Calculated properties

* Ge2Pu in I4_1/amd, No. 141: r2SCAN average atomic basin volume of plutonium from Bader analysis 22.3 Å³, average atomic basin volume of germanium from Bader analysis 21.6 Å³
* La6O5Se9Ti3 in C2/m, No. 12: r2SCAN average atomic basin volume of lanthanum from Bader analysis 20.1 Å³, average atomic basin volume of titanium from Bader analysis 9.7 Å³, average atomic basin volume of oxygen from Bader analysis 13.1 Å³, average atomic basin volume of selenium from Bader analysis 30.4 Å³
* La6Ru2Sn in C2/m, No. 12: r2SCAN average atomic basin volume of lanthanum from Bader analysis 27.2 Å³, average atomic basin volume of ruthenium from Bader analysis 27.6 Å³, average atomic basin volume of tin from Bader analysis 46.8 Å³
* V4C2SbS in P-6m2: r2SCAN average atomic basin volume of vanadium from Bader analysis 8.9 Å³, average atomic basin volume of carbon from Bader analysis 11.5 Å³, average atomic basin volume of antimony from Bader analysis 23.4 Å³, average atomic basin volume of sulfur from Bader analysis 17.3 Å³